crystal, symmetry, system, functional, result
orthorhombic SnAlCuSe4, Imma, "Cd substitutional on Cu (CdCu), 1 in 4", DFT-r2SCAN, unit cell dimension a 7.623 Å; cell length b 7.729 Å; c-axis lattice parameter 10.96 Å; mean distance between the dopant and its 4 nearest neighbours 2.599 Å; ΔV_atom/V_atom 3.275 %
4H(b)-tantalum(IV) selenide, -, "O substitutional on Se (OSe) (site 2 of 2), 1 in 24", r2SCAN+D3(BJ), unit cell dimension a 3.443 Å; c-axis lattice parameter 25.25 Å; mean distance between the dopant and its 3 nearest neighbours 2.097 Å; ΔV_atom/V_atom -1.240 %
Ca6Mg2O, Fm-3m, "P substituting for O, 1 in 4", DFT-r2SCAN, unit cell dimension a 10.40 Å; mean distance between the dopant and its 6 nearest neighbours 2.729 Å; ΔV_atom/V_atom 4.606 %
tetragonal Nb5As4, I4/m, "Sc substitutional on Nb (ScNb) (12-fold site), 1 in 15", DFT-r2SCAN, unit cell dimension a 9.924 Å; c-axis lattice parameter 3.478 Å; mean distance between the dopant and its 12 nearest neighbours 2.907 Å; ΔV_atom/V_atom 0.961 %
YPt5As, P4/mmm, -, DFT-r2SCAN, unit cell dimension a 4.075 Å; c-axis lattice parameter 7.174 Å
orthorhombic Al4CuPdSc2, Amm2, "Zr substitutional on Sc (ZrSc) (next to 10 Al and 3 Cu), 1 in 8", DFT-r2SCAN, unit cell dimension a 6.634 Å; cell length b 4.152 Å; c-axis lattice parameter 9.707 Å; mean distance between the dopant and its 13 nearest neighbours 3.023 Å; ΔV_atom/V_atom -0.238 %
orthorhombic AgCNS, Pnnm, "Ge substituting for S, 1 in 8", DFT-r2SCAN, unit cell dimension a 7.294 Å; cell length b 11.43 Å; c-axis lattice parameter 3.766 Å; average nearest-neighbor distance at the doped site 1.960 Å; ΔV_atom/V_atom -3.196 %
monoclinic AlWO4, C2/m, "Se substitutional on W (SeW), 1 in 6", DFT-HSE06, unit cell dimension a 9.077 Å; cell length b 5.822 Å; c-axis lattice parameter 4.536 Å; mean distance between the dopant and its 6 nearest neighbours 2.046 Å; ΔV_atom/V_atom 1.432 %
triclinic MnCl2Br2, P-1, "Nb substitutional on Mn (NbMn), 1 in 6", r2SCAN+rVV10, unit cell dimension a 6.013 Å; cell length b 6.922 Å; c-axis lattice parameter 6.957 Å; mean distance between the dopant and its 6 nearest neighbours 2.434 Å; ΔV_atom/V_atom 2.803 %
Ti5Ga2C3, R-3m, "Zn substituting for Ga, 1 in 8", DFT-r2SCAN, unit cell dimension a 3.073 Å; c-axis lattice parameter 47.50 Å; mean distance between the dopant and its 12 nearest neighbours 2.952 Å; ΔV_atom/V_atom 0.087 %
Sn2TaS4Se2, -, "Te substitutional on S (TeS) (next to 3 Sn) in a sheet, 1 in 12", DFT-r2SCAN, unit cell dimension a 3.627 Å; cell length b 19.88 Å; distance between the outermost atomic planes 3.588 Å; mean distance between the dopant and its 3 nearest neighbours 2.885 Å; per-atom area change ΔA/A_0 1.243 %
orthorhombic Al2Ga3InN6, C222, "Mg substitutional on Al (MgAl), 1 in 4", DFT-r2SCAN, unit cell dimension a 4.573 Å; cell length b 13.72 Å; c-axis lattice parameter 4.548 Å; mean distance between the dopant and its 4 nearest neighbours 2.053 Å; ΔV_atom/V_atom 1.858 %
trigonal Al2GaScO6, P-3m1, "Cl substitutional on O (ClO) (next to 1 Al and 3 Ga), 16.7% Cl", DFT-r2SCAN, unit cell dimension a 3.232 Å; c-axis lattice parameter 13.00 Å; mean distance between the dopant and its 4 nearest neighbours 2.704 Å; ΔV_atom/V_atom 18.15 %
orthorhombic CuSr, Pnma, "Hf substitutional on Sr (HfSr) (7-fold site), 1 in 16", DFT-r2SCAN, unit cell dimension a 16.15 Å; cell length b 4.356 Å; c-axis lattice parameter 6.227 Å; ΔV_atom/V_atom -3.193 %
Ti4CrAlC2, P-6m2, "Mg substituting for Ti (site 1 of 2), 6.25% Mg", DFT-r2SCAN, unit cell dimension a 3.039 Å; c-axis lattice parameter 13.80 Å; mean distance between the dopant and its 3 nearest neighbours 2.230 Å; ΔV_atom/V_atom 0.956 %
orthorhombic Ta2TiGe6, C222, -, DFT-r2SCAN, unit cell dimension a 4.937 Å; cell length b 8.575 Å; c-axis lattice parameter 6.760 Å; ρ 9.814 g cm⁻³; mean distance to the closest neighbouring atom 2.654 Å; shortest interatomic distance d_min 2.645 Å
hexagonal GaMo2TiC2, P6_3/mmc, "Zn substitutional on Ga (ZnGa), 1 in 8", DFT-r2SCAN, unit cell dimension a 2.992 Å; c-axis lattice parameter 18.60 Å; mean distance between the dopant and its 12 nearest neighbours 2.879 Å; ΔV_atom/V_atom -0.052 %
ferroelectric orthorhombic hafnium dioxide, -, "Sn substitutional on Hf (SnHf), 1 in 8", DFT-HSE06, unit cell dimension a 5.274 Å; cell length b 5.027 Å; c-axis lattice parameter 5.069 Å; mean distance between the dopant and its 7 nearest neighbours 2.154 Å; ΔV_atom/V_atom 0.552 %
triclinic WBaN3, P1, "O substitutional on N (ON) (site 5 of 6), 1 in 18", DFT-r2SCAN, unit cell dimension a 3.813 Å; cell length b 6.504 Å; c-axis lattice parameter 6.683 Å; average nearest-neighbor distance at the doped site 2.018 Å; ΔV_atom/V_atom -0.012 %
MgCd3S4, P3m1, "Be substituting for Mg, 1 in 4", DFT-r2SCAN, unit cell dimension a 4.092 Å; c-axis lattice parameter 13.35 Å; mean distance between the dopant and its 4 nearest neighbours 2.226 Å; ΔV_atom/V_atom -2.351 %
hexagonal V4C2PS, P-6m2, -, DFT-r2SCAN, unit cell dimension a 3.092 Å; c-axis lattice parameter 10.74 Å
α-plumbic oxide, Pbcn, "Si substitutional on Pb (SiPb), 1 in 8", DFT-r2SCAN, unit cell dimension a 4.908 Å; cell length b 5.844 Å; c-axis lattice parameter 5.356 Å; mean distance between the dopant and its 6 nearest neighbours 1.846 Å; ΔV_atom/V_atom -6.661 %
NiCaSi2, -, "(11-20) surface slab, about 8 Å thick (on the ordered crystal's own axes)", DFT-PBEsol, unit cell dimension a 6.666 Å; cell length b 10.50 Å; mean distance to the closest neighbouring atom 2.453 Å; distance between the outermost atomic planes 5.980 Å
Cd8Se3Te5, Cm, "I substituting for Te (site 2 of 3), 1 in 10", DFT-r2SCAN, unit cell dimension a 9.099 Å; cell length b 18.18 Å; c-axis lattice parameter 7.899 Å; mean distance between the dopant and its 4 nearest neighbours 3.087 Å; ΔV_atom/V_atom 2.025 %
orthorhombic Rh3Ta2, Fdd2, -, DFT-r2SCAN, unit cell dimension a 9.436 Å; cell length b 13.17 Å; c-axis lattice parameter 4.959 Å
orthorhombic InCu3Au, Imma, -, DFT-r2SCAN, unit cell dimension a 4.121 Å; cell length b 5.565 Å; c-axis lattice parameter 12.78 Å; ρ 11.39 g cm⁻³; mean distance to the closest neighbouring atom 2.576 Å; shortest interatomic distance d_min 2.470 Å
Sn3PtS6Se2, P3m1, "As substituting for Se (next to 3 Pt), 1 in 6", r2SCAN+D3(BJ), unit cell dimension a 3.686 Å; c-axis lattice parameter 23.07 Å; mean distance between the dopant and its 3 nearest neighbours 2.438 Å; ΔV_atom/V_atom -0.930 %
Co3Ni3Cu4, P3m1, "Zn substituting for Ni (next to 6 Co and 6 Ni), 11.1% Zn", DFT-r2SCAN, unit cell dimension a 2.487 Å; c-axis lattice parameter 20.55 Å; mean distance between the dopant and its 12 nearest neighbours 2.510 Å; ΔV_atom/V_atom 0.845 %
rhombohedral AuSb, R-3m, "Sn substitutional on Sb (SnSb), 1 in 14", DFT-r2SCAN, unit cell dimension a 4.116 Å; c-axis lattice parameter 19.25 Å; mean distance between the dopant and its 3 nearest neighbours 2.767 Å; ΔV_atom/V_atom 0.119 %
Sc6GaZn, Amm2, -, DFT-r2SCAN, unit cell dimension a 4.987 Å; cell length b 6.255 Å; c-axis lattice parameter 10.84 Å; ρ 3.978 g cm⁻³; mean distance to the closest neighbouring atom 3.029 Å; mean interatomic distance between zinc and its 12 nearest neighbouring atoms 3.087 Å
tetragonal NbEuNaKO5, P4/nmm, "W substitutional on Nb (WNb), 1 in 4", DFT-PBEsol, unit cell dimension a 5.684 Å; c-axis lattice parameter 8.166 Å; mean distance between the dopant and its 5 nearest neighbours 1.863 Å; ΔV_atom/V_atom 0.556 %
Zr3FeAl3Si2, P-62m, -, DFT-r2SCAN, unit cell dimension a 6.597 Å; c-axis lattice parameter 3.930 Å